Calculated properties

| crystal | system | theory | bond length O-S (at the defect) [Å] | net spin moment [μB] |
|---|---|---|---|---|
| monoclinic Ga2O3 | complex of sulfur incorporated on the oxygen sublattice and the oxygen self-interstitial, charge 0, at a 3-fold site of O, Cs symmetry | DFT (r2SCAN) | 1.549 | 0 |